DFT results

- dissociative attachment process e + FeH(CO)<sub>4</sub> → H + Fe(CO)<sub>4</sub>⁻ in the gas phase: r²SCAN-D4//ωB97X-D3(BJ) (remark: not checked against measurements) 0 K thermochemical limit for the reaction 0.01 eV